Computed values

Crystal, Space group, System, Theory, Remark, Transition level above valence band (+2/+1) [eV]
Sn2Ba3O7, "I4/mmm, no. 139", Ba on the Sn site, r²SCAN with HSE06 band edges, further charges may be stable, 1.02